Simulation summary

ordered AlAs0.75Sb0.25 (R3m), +2% uniaxial strain along [0001] by HSE06 -> atomic volume 25 Å³ per atom